DFT results

gaseous SiFI3, name: fluorotriiodosilane by r2SCAN-D4//ωB97X-D3(BJ) => adiabatic ionization energy 9.24 eV
gaseous ReO, name: rhenium monoxide by B2GP-PLYP-D3(BJ)//ωB97X-D3(BJ) (remark: not checked against measurements; a ground state's spin is unsure; lacks the spin-orbit correction) => adiabatic ionization energy 8.66 eV, vertical electron affinity 1.45 eV, adiabatic electron affinity 1.59 eV
gaseous (CH3)3SiOSi(CH3)OSi(CH3)3 by ωB97M-V//ωB97X-D3(BJ) (remark: not checked against measurements) => adiabatic ionization energy 5.37 eV
gaseous InO2, name: indium dioxide by ωB97M-V//ωB97X-D3(BJ) (remark: not checked against measurements; a ground state's spin is unsure; spin-contaminated) => adiabatic ionization energy 9.45 eV